First-principles data

r2SCAN+rVV10 predicts that tetrakis(dimethylamido)hafnium adsorbed on a full inhibitor layer of C6H6 (bound by C6H6 → C6H6*; 2.5 per nm²), less one molecule per cell, on Ru(0001) (clean surface) (1.57 nm² cell) (remark: the inhibitors move aside, over an unknown barrier) has a shortest distance from the molecule's Hf to the surface's Ru of 3.38 Å, a shortest distance from the molecule's N to the surface's Ru of 2.21 Å, a height of the precursor's Hf above the undisturbed layer's top heavy atom of 1.2 Å and a net Bader charge of the adsorbed molecule of 0.00 e.